DFT results

A neutral Se_i center in sphalerite ZnSe (selenium-rich, 32 atoms/cell) was studied in PET-OMat-S (machine-learned potential), where its defect formation energy equals 2.29 eV. Within r2SCAN+D4, a neutral V_Ga center (site 1 of 2) in Ga2AlAs3 (No. 4) (24-atom cell, μ_i = μ_i(pure element)) (remark: doubtful: it includes the strain energy of another functional's geometry) is found to have a defect formation energy of 3.82 eV. A neutral Zn vacancy (site 5 of 6) in Zn3S2Se (Cm) (36-atom cell, from the pure elements) was studied in DFT (PBEsol), where its defect formation energy equals 3.58 eV. Within PBE+D3, a neutral Ga-on-P antisite in Ga3P2Sb (I-4m2) (30-atom cell, from the pure elements) (remark: doubtful: it includes the strain energy of another functional's geometry) is found to have a defect formation energy of 1.80 eV.